| formula | space group | functional | real relative permittivity (n² − k²) at 633 nm | imaginary part of the dielectric function at 633 nm |
|---|---|---|---|---|
| orthorhombic VRhIr₂ | Amm2, no. 38 | r²SCAN | 12 | 58 |
| orthorhombic Sr₂AgIn₂ | Amm2, no. 38 | r²SCAN | -4.8 | 8.9 |